Simulation summary

A-La₂O₃, copper substituting for lanthanum (CuLa), charge -1, spin 1/2, about Cs symmetry, nucleus: Cu with 4 O at 1.93 to 2.12 Å and 2 La at 3.20 Å, part of the defect and with the most spin
functional: r²SCAN on HSE06 geometries
remark: transition-metal guests' couplings missed their lab check; the orbital term is left out, and may be large
axial ⁶³Cu hyperfine coupling b (A∥ = a + 2b): -227 MHz

baddeleyite-type HfO₂, carbon substituting for oxygen complexed with the copper interstitial (C_O–Cuᵢ), charge 0, spin 1/2, on the O site with 4 Hf at a mean 2.20 Å, about C1 symmetry, nucleus: Cu with 1 C at 1.87 Å, 2 O at 1.91 to 1.98 Å and 3 Hf at 2.59 to 2.72 Å, part of the defect, 1.87 Å from the atom with the most spin
functional: PBEsol on HSE06 geometries
remark: transition-metal guests' couplings missed their lab check; the orbital term is left out, and may be large
axial ⁶³Cu hyperfine coupling b (A∥ = a + 2b): -48.4 MHz

zinc-blende GaP, copper substituting for gallium (CuGa), charge -1, spin 1/2, about C1 symmetry, nucleus: Cu with 4 P at 2.29 to 2.30 Å, part of the defect and with the most spin
functional: DD-PBE0 on HSE06 geometries
remark: transition-metal guests' couplings missed their lab check; the orbital term is left out, and may be large
axial ⁶³Cu hyperfine coupling b (A∥ = a + 2b): -75.5 MHz

c-BN, Cu on the B site, charge -1, spin 1/2, about Cs symmetry, nucleus: Cu with 4 N at 1.81 to 1.82 Å, part of the defect and with the most spin
functional: DD-PBE0 on HSE06 geometries
remark: transition-metal guests' couplings missed their lab check; the orbital term is left out, and may be large
axial ⁶³Cu hyperfine coupling b (A∥ = a + 2b): -166 MHz